Calculated properties

Calculations on Cs2Hg3Zr2S8 (P-1) with DD-PBE0 yield a calculated lowest direct bandgap of 3.548 eV.
With HSE06+D3(BJ), we obtain for Nb3SeTe8 (C2/m) (+1.12% shear, axes [100] and [010]) a calculated band gap of 0.00 eV.
Calculations on ordered Li3Sb0.5As0.5 (P4/mmm) (1/1 SL) with DFT (r2SCAN) yield an E_form of -0.77 eV per atom.
With DFT (PBEsol), we obtain for chalcopyrite CdGeP2 (I-42d) (-3% (110) biaxial strain) (remark: without LO-TO splitting) a highest optical phonon frequency at Γ of 399 1/cm.